Relaxed structures from a DFT study of (2,4-dimethylpentadienyl)(ethylcyclopentadienyl)ruthenium adsorbed on bare RuO2(110)

They can include metastable forms and reference structures, such as a clean host or a free molecule. Learned potentials proposed many of the starting structures, and made any amorphous part.

A slab (C14H20O72Ru37, net moment 9 μB), relaxed in r2SCAN+rVV10 with the first 36 atoms held:
143
Lattice="11.253 0 0 -4.1649 10.4539 0 0 0 33" pbc="T T F"
O 0 0 5
O 8.683 1.742 5
O 6.114 3.484 5
O 3.544 5.227 5
O 0.975 6.969 5
O -1.594 8.711 5
O 2.367 0.725 6.229
Ru 4.341 0.871 6.229
Ru 9.967 0.871 6.229
O 6.316 1.017 6.229
O -0.202 2.467 6.229
Ru 1.772 2.613 6.229
Ru 7.398 2.613 6.229
O 3.747 2.759 6.229
O 8.481 4.21 6.229
Ru -0.797 4.356 6.229
Ru 4.829 4.356 6.229
O 1.177 4.501 6.229
O 5.911 5.952 6.229
Ru 2.26 6.098 6.229
Ru 7.886 6.098 6.229
O -1.392 6.244 6.229
O 3.342 7.694 6.229
Ru -0.31 7.84 6.229
Ru 5.316 7.84 6.229
O 7.29 7.986 6.229
O 0.773 9.436 6.229
Ru -2.879 9.582 6.229
Ru 2.747 9.582 6.229
O 4.721 9.728 6.229
O 0 0 7.457
O 8.683 1.742 7.457
O 6.114 3.484 7.457
O 3.544 5.227 7.457
O 0.975 6.969 7.457
O -1.594 8.711 7.457
O 4.337 0.869 8.102
O 1.773 2.614 8.103
O -0.796 4.355 8.103
O 7.884 6.096 8.101
O 5.314 7.833 8.101
O 2.744 9.577 8.099
Ru 3.052 1.745 9.332
Ru 0.491 3.481 9.331
Ru 9.169 5.227 9.325
Ru 6.599 6.965 9.328
Ru 4.03 8.706 9.325
Ru 1.46 10.45 9.32
O 1.969 0.146 9.383
O 6.71 1.592 9.377
Ru 8.685 1.737 9.41
O -0.595 1.887 9.375
O 4.141 3.335 9.385
Ru 6.116 3.479 9.421
O 8.09 3.626 9.383
O 1.569 5.077 9.384
Ru 3.544 5.223 9.418
O 5.519 5.368 9.391
O -1.002 6.824 9.386
Ru 0.973 6.966 9.426
O 2.948 7.112 9.388
O 7.679 8.564 9.376
Ru -1.601 8.711 9.412
O 0.376 8.854 9.39
O 5.111 10.303 9.368
Ru 7.084 10.452 9.411
O 4.341 0.871 10.552
O 1.772 2.614 10.583
O -0.797 4.355 10.556
O 7.884 6.098 10.569
O 5.316 7.84 10.564
O 2.747 9.58 10.558
O 8.689 1.72 11.341
O 7.066 10.452 11.341
O 6.136 3.467 11.361
O 3.547 5.208 11.351
O 0.966 6.958 11.353
O -1.632 8.723 11.354
Ru 4.34 0.861 12.403
Ru -0.809 4.358 12.405
Ru 7.878 6.096 12.424
Ru 5.31 7.83 12.418
Ru 2.742 9.575 12.409
Ru 1.764 2.61 12.452
O 2.38 0.741 12.604
O 6.304 0.985 12.635
O -0.206 2.492 12.602
O 3.751 2.738 12.583
O 8.5 4.226 12.62
Ru 4.845 4.339 12.626
O 1.15 4.499 12.59
O 5.908 5.954 12.605
Ru 2.273 6.058 12.596
O -1.406 6.24 12.611
O 3.335 7.68 12.571
Ru -0.354 7.866 12.589
O 7.26 7.963 12.646
O 0.77 9.438 12.585
O 4.698 9.695 12.638
Ru 9.963 0.865 12.669
Ru 7.423 2.596 12.669
Ru -2.908 9.596 12.682
O 11.24 0.017 13.826
O 8.706 1.729 13.82
O 6.181 3.477 13.77
O -1.643 8.755 13.783
O 3.49 5.153 13.889
O 0.994 6.988 13.868
H 1.418 3.074 14.543
H 4.158 7.325 14.743
H 4.505 2.604 14.765
H 2.438 8.162 14.781
H 1.943 1.429 14.996
C 1.536 7.582 15.021
C 1.641 2.4 15.4
H 0.79 8.293 15.408
H 5.757 6.909 15.544
H -0.426 1.812 15.563
C 4.674 6.95 15.617
C 4.158 2.967 15.717
H 0.087 5.278 15.673
Ru 3.514 5.138 15.99
C 2.789 3.004 16.148
C 1.773 6.545 16.09
C 0.357 2.225 16.198
C 0.455 5.916 16.479
H 0.004 3.171 16.609
H 6.064 3.65 16.604
H -0.307 6.689 16.635
C 4.994 3.542 16.687
C 4.12 7.027 16.913
H 0.524 1.531 17.025
C 2.728 6.762 17.126
C 2.797 3.628 17.428
H 0.534 5.318 17.386
C 4.148 3.985 17.748
H 5.972 6.658 17.939
H 1.939 3.787 18.063
C 5.024 7.17 18.102
H 2.443 6.559 18.158
H 5.249 8.231 18.243
H 4.471 4.465 18.66
H 4.567 6.8 19.021

A slab (C14H20O72Ru37, net moment 4.9 μB), relaxed in rev-vdW-DF2 with the first 36 atoms held:
143
Lattice="11.316 0 0 -4.1882 10.5124 0 0 0 33.1848" pbc="T T F"
O 0 0 5.028
O 8.732 1.752 5.028
O 6.148 3.503 5.028
O 3.564 5.256 5.028
O 0.981 7.008 5.028
O -1.603 8.76 5.028
O 2.38 0.729 6.264
Ru 4.365 0.876 6.264
Ru 10.023 0.876 6.264
O 6.351 1.023 6.264
O -0.203 2.481 6.264
Ru 1.782 2.628 6.264
Ru 7.439 2.628 6.264
O 3.768 2.775 6.264
O 8.528 4.234 6.264
Ru -0.802 4.38 6.264
Ru 4.856 4.38 6.264
O 1.184 4.526 6.264
O 5.944 5.985 6.264
Ru 2.273 6.132 6.264
Ru 7.93 6.132 6.264
O -1.4 6.279 6.264
O 3.361 7.737 6.264
Ru -0.312 7.884 6.264
Ru 5.346 7.884 6.264
O 7.331 8.031 6.264
O 0.777 9.489 6.264
Ru -2.895 9.636 6.264
Ru 2.762 9.636 6.264
O 4.747 9.783 6.264
O 0 0 7.499
O 8.732 1.752 7.499
O 6.148 3.503 7.499
O 3.564 5.256 7.499
O 0.981 7.008 7.499
O -1.603 8.76 7.499
O 4.36 0.872 8.158
O 1.781 2.626 8.159
O -0.801 4.377 8.159
O 7.929 6.13 8.158
O 5.346 7.878 8.157
O 2.761 9.631 8.156
O 1.979 0.137 9.436
O 6.75 1.609 9.428
Ru 3.07 1.752 9.378
O -0.603 1.889 9.432
O 4.167 3.361 9.428
Ru 0.494 3.5 9.378
O 8.127 3.641 9.435
O 1.583 5.111 9.431
Ru -2.095 5.255 9.374
O 5.544 5.392 9.436
O -0.998 6.865 9.435
Ru 6.638 7.004 9.375
O 2.961 7.145 9.437
O 7.73 8.618 9.427
Ru 4.054 8.757 9.372
O 0.378 8.893 9.441
O 5.146 10.369 9.424
Ru 1.469 10.507 9.369
Ru 8.732 1.748 9.454
Ru 6.147 3.5 9.459
Ru 3.565 5.252 9.453
Ru 0.983 7.002 9.465
Ru -1.605 8.756 9.454
Ru 7.126 10.51 9.455
O 4.366 0.873 10.589
O 1.785 2.632 10.619
O -0.801 4.38 10.593
O 7.93 6.13 10.605
O 5.345 7.881 10.598
O 2.762 9.631 10.595
O 8.724 1.738 11.388
O 6.156 3.487 11.406
O 3.568 5.231 11.392
O 0.975 6.99 11.412
O -1.633 8.757 11.401
O 7.114 10.503 11.389
Ru 4.36 0.857 12.466
Ru 1.768 2.614 12.516
Ru -0.813 4.37 12.468
Ru 7.923 6.122 12.489
Ru 5.336 7.868 12.476
Ru 2.756 9.62 12.475
O 2.397 0.734 12.621
O 6.327 0.983 12.645
O -0.21 2.495 12.617
O 3.759 2.742 12.621
O 8.542 4.25 12.631
O 1.154 4.513 12.619
O 5.943 5.991 12.621
Ru 2.289 6.08 12.647
O -1.413 6.255 12.631
O 3.352 7.716 12.593
Ru -0.351 7.898 12.645
O 0.781 9.488 12.602
O 4.722 9.744 12.64
Ru 10.011 0.862 12.694
Ru 7.45 2.609 12.695
Ru 4.859 4.361 12.671
O 7.307 7.994 12.65
Ru -2.916 9.633 12.7
O 8.733 1.74 13.827
O 6.188 3.523 13.784
O -1.622 8.769 13.802
O 7.121 10.51 13.818
O 3.514 5.18 13.938
O 1.008 7.016 13.928
H 1.477 3.017 14.559
H 4.547 2.596 14.822
H 4.212 7.344 14.784
H 2.48 8.191 14.824
H 1.981 1.375 15.098
C 1.568 7.616 15.079
C 1.675 2.37 15.46
H 0.828 8.344 15.469
H -0.401 1.775 15.599
H 5.815 6.888 15.581
C 4.726 6.95 15.662
C 4.192 2.968 15.778
H 0.062 5.366 15.764
Ru 3.543 5.143 16.047
C 0.365 2.243 16.23
C 2.815 3.001 16.204
C 1.804 6.584 16.16
H -0.01 3.218 16.567
C 0.478 5.979 16.578
H 6.103 3.659 16.681
C 5.024 3.549 16.756
H -0.262 6.777 16.776
C 4.178 7.034 16.966
H 0.511 1.605 17.116
C 2.778 6.787 17.186
C 2.815 3.631 17.488
H 0.566 5.356 17.477
C 4.167 3.99 17.816
H 6.049 6.66 17.981
H 1.947 3.786 18.124
H 2.494 6.595 18.229
C 5.094 7.176 18.152
H 5.322 8.245 18.294
H 4.487 4.473 18.737
H 4.642 6.803 19.082

A slab (C14H20O72Ru37, net moment 6.9 μB), relaxed in vdW-DF2 with the first 36 atoms held:
143
Lattice="11.6063 0 0 -4.2956 10.7821 0 0 0 34.0362" pbc="T T F"
O 0 0 5.157
O 8.956 1.797 5.157
O 6.306 3.593 5.157
O 3.655 5.391 5.157
O 1.006 7.188 5.157
O -1.644 8.985 5.157
O 2.441 0.748 6.425
Ru 4.477 0.898 6.425
Ru 10.28 0.898 6.425
O 6.514 1.049 6.425
O -0.208 2.545 6.425
Ru 1.828 2.695 6.425
Ru 7.63 2.695 6.425
O 3.865 2.846 6.425
O 8.747 4.342 6.425
Ru -0.822 4.493 6.425
Ru 4.981 4.493 6.425
O 1.214 4.642 6.425
O 6.097 6.139 6.425
Ru 2.331 6.29 6.425
Ru 8.134 6.29 6.425
O -1.436 6.44 6.425
O 3.447 7.936 6.425
Ru -0.32 8.086 6.425
Ru 5.483 8.086 6.425
O 7.519 8.237 6.425
O 0.797 9.732 6.425
Ru -2.969 9.883 6.425
Ru 2.833 9.883 6.425
O 4.869 10.034 6.425
O 0 0 7.691
O 8.956 1.797 7.691
O 6.306 3.593 7.691
O 3.655 5.391 7.691
O 1.006 7.188 7.691
O -1.644 8.985 7.691
O 4.475 0.896 8.366
O 1.828 2.697 8.368
O -0.822 4.494 8.368
O 8.133 6.289 8.368
O 5.482 8.082 8.366
O 2.832 9.88 8.365
Ru 3.151 1.799 9.62
Ru 0.505 3.594 9.621
Ru -2.148 5.393 9.62
Ru 6.807 7.186 9.62
Ru 4.158 8.982 9.617
Ru 1.507 10.779 9.614
Ru 11.604 0 9.699
O 2.031 0.147 9.675
O 6.923 1.649 9.673
Ru 8.957 1.795 9.699
O -0.616 1.944 9.672
O 4.274 3.447 9.676
Ru 6.307 3.592 9.704
O 8.34 3.739 9.676
O 1.622 5.243 9.679
Ru 3.656 5.389 9.703
O 5.689 5.535 9.68
O -1.027 7.042 9.68
Ru 1.007 7.185 9.713
O 3.038 7.332 9.682
O 7.925 8.839 9.671
Ru -1.647 8.985 9.697
O 0.388 9.127 9.682
O 5.276 10.634 9.668
O 4.478 0.897 10.872
O 1.831 2.703 10.891
O -0.821 4.496 10.88
O 8.133 6.29 10.889
O 5.48 8.083 10.882
O 2.832 9.879 10.878
O 11.595 0.001 11.68
O 8.956 1.789 11.681
O 6.32 3.588 11.697
O 3.664 5.376 11.699
O 1.001 7.18 11.705
O -1.671 8.993 11.689
Ru 4.478 0.889 12.79
Ru 1.824 2.693 12.82
Ru -0.826 4.496 12.798
Ru 8.131 6.29 12.813
Ru 5.479 8.08 12.8
Ru 2.832 9.878 12.797
O 2.461 0.769 12.97
Ru 10.275 0.897 13.039
O 6.495 1.016 12.988
O -0.203 2.575 12.971
Ru 7.646 2.688 13.041
O 3.865 2.826 12.958
O 8.771 4.37 12.986
Ru 4.997 4.48 13.01
O 1.197 4.637 12.959
Ru 2.352 6.249 12.986
O 6.098 6.151 12.972
O -1.443 6.43 12.965
O 3.442 7.927 12.957
Ru -0.361 8.111 12.975
O 7.494 8.21 12.994
O 0.804 9.736 12.951
Ru -2.99 9.895 13.044
O 4.845 10.001 12.989
O 11.598 0.009 14.193
O 8.966 1.792 14.192
O 6.35 3.596 14.158
O -1.672 9.008 14.154
O 3.613 5.337 14.307
O 1.012 7.179 14.307
H 1.539 2.887 15.068
H 4.618 2.632 15.29
H 4.235 7.576 15.296
H 2.421 8.36 15.301
C 1.522 7.772 15.51
H 2.084 1.334 15.696
H 0.754 8.472 15.875
C 1.763 2.334 16.002
H -0.293 1.692 16.213
C 4.282 3.017 16.236
H 0.046 5.448 16.166
C 4.725 7.225 16.189
H 5.809 7.233 16.157
Ru 3.591 5.266 16.476
C 1.738 6.731 16.599
C 2.913 3.027 16.699
C 0.454 2.221 16.804
C 0.419 6.066 16.986
H 0.054 3.201 17.068
H 6.193 3.752 17.097
C 5.126 3.627 17.192
H -0.348 6.827 17.18
C 4.106 7.234 17.46
C 2.706 6.921 17.631
H 0.622 1.658 17.727
H 0.518 5.441 17.873
C 2.932 3.678 17.975
C 4.287 4.064 18.272
H 2.083 3.825 18.622
H 5.96 6.968 18.553
H 2.413 6.688 18.653
C 4.966 7.394 18.703
H 5.095 8.461 18.907
H 4.619 4.546 19.179
H 4.512 6.938 19.585
